Cs2BaAs2O6 (C2/m, monoclinic)
functional: r2SCAN + spin-orbit coupling
VB spin splitting: 0.00 meV
linear-in-k valence-band spin-splitting parameter: 0.00 eV Å
magnitude of the conduction-band spin splitting: 0.00 meV
k-linear conduction-band spin-splitting coefficient: 0.00 eV Å